Computed values

Q: What does PBEsol give for Rb5ClI4 [Immm] (remark: without LO-TO splitting)?
A: The highest Γ-point phonon frequency is 115 cm^-1.

Task: estimate the PBEsol result for Hg3Cd2S2Te3 [R3m] (remark: without LO-TO splitting).
Answer: highest Γ-point phonon frequency 278 cm^-1

Q: What does r2SCAN give for Al3Co4Fe [P4/mmm] (remark: without LO-TO splitting)?
A: The highest Γ-point phonon frequency is 413 cm^-1.

Task: estimate the PBEsol result for Zn3Hg2Se2Te3 [R3m] (remark: without LO-TO splitting).
Answer: highest Γ-point phonon frequency 222 cm^-1

Task: estimate the PBEsol result for CsSnFBr2 [P21/m] (remark: without LO-TO splitting).
Answer: highest Γ-point phonon frequency 422 cm^-1

Task: estimate the CHGNet 0.3.0 (machine-learned potential) result for CaNiO3 [I4/mcm] (remark: without LO-TO splitting).
Answer: highest Γ-point phonon frequency 476 cm^-1

Q: What does EAM (force field) give for Mo6Ta2Ti [P-31m] (remark: without LO-TO splitting)?
A: The highest Γ-point phonon frequency is 273 cm^-1.

Q: What does SevenNet-0 (machine-learned potential) give for GaNi2AgF8 [Cmmm] (remark: without LO-TO splitting)?
A: The highest Γ-point phonon frequency is 497 cm^-1.

Task: estimate the MACE-MPA-0 (machine-learned potential) result for Al3CoRh2 [P4/mmm] (remark: without LO-TO splitting).
Answer: highest Γ-point phonon frequency 359 cm^-1

Task: estimate the PBEsol result for WCrCN [P3m1] (remark: without LO-TO splitting).
Answer: highest Γ-point phonon frequency 726 cm^-1

Task: estimate the EAM (force field) result for Cu3Ag7 [P4/mmm] (remark: without LO-TO splitting).
Answer: highest Γ-point phonon frequency 232 cm^-1

Task: estimate the PBEsol result for Nb4Ru5Zn [P4/mmm] (remark: without LO-TO splitting).
Answer: highest Γ-point phonon frequency 241 cm^-1